Within PBEsol, a (21-30)-oriented surface of C14 Laves phase Tc2Zr is found to have a WF of 4.10 eV. Within r²SCAN, a (111)-oriented surface of Si2Zr3 (P4/mbm, #127) is found to have a WF of 4.05 eV. Within r²SCAN, a (114)-oriented surface of Ca4Hg3Sb (I4/mmm, #139) is found to have a WF of 3.13 eV. A (111)-oriented surface of PtRu2Ta (P4/mmm, #123) was studied in r²SCAN, where its WF equals 4.93 eV. Within r²SCAN, the (210) surface of ScMoSi (Pnma) is found to have a WF of 4.30 eV. A (110)-oriented surface of Al2Co3Fe (P4/mmm, #123) was studied in RPBE, where its WF equals 4.65 eV. Within r²SCAN, a (010)-oriented surface of CoMoTi4 (Cmmm, #65) is found to have a WF of 3.61 eV. Within r²SCAN, a (001)-oriented surface of NiSc2Si3 (Pmmn, #59) (no spin) is found to have a WF of 2.55 eV. A (101)-oriented surface of NdP2Rh2 (P4/nmm, #129) was studied in r²SCAN, where its WF equals 2.97 eV. Within r²SCAN+rVV10, a (112)-oriented surface of Mg5Pd3 (I4/mcm, #140) is found to have a WF of 3.57 eV. A (001)-oriented surface of Ni2Sc3 (P-1, #2) (no spin) was studied in r²SCAN, where its WF equals 3.43 eV. Within r²SCAN, the (710) surface of Cu9Au5 (C2/m) is found to have a WF of 4.93 eV. Within r²SCAN, a (310)-oriented surface of Cl3La3Si (I4_132, #214) is found to have a WF of 2.42 eV. Within PBEsol, a (11-2)-oriented surface of C4TiV5 (C2/m, #12) is found to have a WF of 4.27 eV. Within r²SCAN, a (01-18)-oriented surface of NiTa (R-3m, #166) is found to have a WF of 4.08 eV. A (012)-oriented surface of Ba2CuSn3 (Fmmm, #69) was studied in r²SCAN, where its WF equals 3.35 eV.